Calculated properties

| Crystal | Symmetry | Case | Functional | Remark | Result |
|---|---|---|---|---|---|
| monoclinic HfO2 | P2_1/c, monoclinic | Ti interstitial, in its lowest form at each charge | DFT (r2SCAN) | not checked against measurements | trap level E_t − E_v (4+/3+) 1.63 eV; pressure coefficient of the (+4/+3) charge transition level with respect to the valence band edge -26 meV/GPa; linear pressure coefficient of E_CBM − ε(+4/+3) 31 meV/GPa |
| ordered Sc0.125Al0.875N | Cm, monoclinic | P replacing Sc, an ordered alloy | DD-RSH-CAM | - | trap level E_t − E_v (2+/0) 4.84 eV; trap depth E_c − E_t (2+/0) 1.17 eV |
| Se substituting for Hf in free-standing monolayer 1T-HfSe2 | - | - | dielectric-dependent range-separated hybrid r2SCAN | such values missed their lab check | trap level E_t − E_v (0/2-) 1.72 eV; trap depth E_c − E_t (0/2-) 0.33 eV; absolute (0/-2) transition level (vacuum level = 0) -4.77 eV |
| α-Si3N4 | P31c, trigonal | Rh replacing Si, on the 6c site with 4 N neighbours at a mean 1.74 Å | G₀W₀@r2SCAN + r2SCAN relaxation energies | less sure for a partly filled d or f shell; the host's gap may be too narrow; not converged with the cell's size; not checked against measurements | trap level E_t − E_v (+/0) 1.93 eV |
| Al7BN8 | Cm, monoclinic | vanadium replacing Al, an ordered alloy, on the 4b site with 4 N neighbours at a mean 1.90 Å | DD-RSH-CAM | less sure for a partly filled d or f shell; a charge may not be stable; the carriers may be the host's own; this method missed its lab check | trap level E_t − E_v (2-/3-) 5.73 eV; trap depth E_c − E_t (2-/3-) 0.18 eV; trap level E_t − E_v (3-/4-) 5.85 eV; trap depth E_c − E_t (3-/4-) 0.06 eV |
| 4H-SiC | P63mc | Mo on C's site, on the 2b site with 4 Si neighbours at a mean 1.88 Å | r2SCAN with HSE06 band edges | less sure for a partly filled d or f shell; an unsure finite-size correction; the host's gap may be too narrow | trap level E_t − E_v (3+/2+) 0.59 eV; trap depth E_c − E_t (3+/2+) 2.55 eV |
| Rh atom inserted into amorphous HfSiO4 | - | mean over cells' lowest sites | PBEsol on r2SCAN geometries | not checked against measurements; a learned potential made the glass | trap level E_t − E_v (3+/2+) 0.86 eV; trap level E_t − E_v (2+/0) 1.92 eV; trap level E_t − E_v (0/-) 2.34 eV |
| ferroelectric LiNbO3 | R3c | interstitial Cl | r2SCAN with HSE06 band edges | a lower state may be missing; the guest may have taken a host atom's site; the host's gap is unsure | trap level E_t − E_v (3+/+) 1.97 eV; trap depth E_c − E_t (3+/+) 3.06 eV; trap level E_t − E_v (+/-) 2.78 eV; trap depth E_c − E_t (+/-) 2.25 eV |